DFT results

| Compound | Symmetry | System | Theory | Remark | Result |
|---|---|---|---|---|---|
| MnSiO3 (manganese metasilicate) | Pmma | on the lattice of CuSiO3 | rVV10 | - | total magnetic moment per atom 1.0 μB/atom |
| Pb5Se4Te | R-3m | - | GFN1-xTB (tight binding) | without LO-TO splitting | top zone-centre optical mode 191 cm⁻¹ |
| PbCd4S3Te2 | R3m | - | HISS+SOC | - | electron effective mass 0.25 m_e |
| Pt5Mg | Cmmm | - | r²SCAN | - | formation enthalpy -0.4 eV/atom |
| AuPdBa2P2 | P-6m2 | - | PBEsol | doubtful: the average over energy may be far from the value at the Fermi level itself, and can even change the other way | DOS near E_F (about ±0.2 eV) 0.216 states/eV per atom |
| Sn2MnCr3 | P4mm | - | HSE06 | - | DOS near E_F (about ±0.4 eV) 0.615 states/eV per atom |
| TaRuIrRh | Pmmm | - | HSE06 | - | calculated E_g 0.0 eV |
| NiYB2 | Amm2 | at 6 GPa | r²SCAN | - | calculated E_g 0.0 eV |
| VPd5Zn | P4/mmm | - | PBEsol | without LO-TO splitting | top zone-centre optical mode 258 cm⁻¹ |
| Cd4SSe3 | Pm | - | HSE06 | - | minimum first-shell coordination distance d_min of S 2.558 Å; maximum first-shell bond length around sulfur 2.579 Å |
| GaAl3N4 | P6_3mc | - | r²SCAN | - | crystal density 4.030 g/cc; mean nearest-neighbour distance 1.895 Å; unit-cell parameter a 6.247 Å; lattice parameter c 5.040 Å; average distance d_avg from Al to the 4 nearest atoms 1.891 Å; average distance d_avg from Ga to the 4 nearest atoms 1.950 Å |
| V2SnSrO8 | P-3m1 | - | r²SCAN | - | calculated E_g 3.7 eV |
| CsCaBr3 (cesium calcium bromide) | P4/mbm | - | PBEsol | - | average ε_∞ 3.161; long-wavelength refractive index n_∞ averaged over polarisation directions 1.778; double refraction (n_e − n_o) 0.009 |
| Sn2Ga2Zn2Sb5P | C2 | - | PBEsol | - | DOS near E_F (about ±0.4 eV) 0.127 states/eV per atom |
| Sr2OTe | P4/nmm | on the lattice of Ba2OTe | r²SCAN | - | mean nearest-neighbour distance 2.749 Å; d_avg (Sr site to first-shell neighbours) 2.599 Å |
| Au3V2Nb2 | P3m1 | - | PET-OMat-S (machine-learned potential) | not the ground state | formation enthalpy 0.2 eV/atom |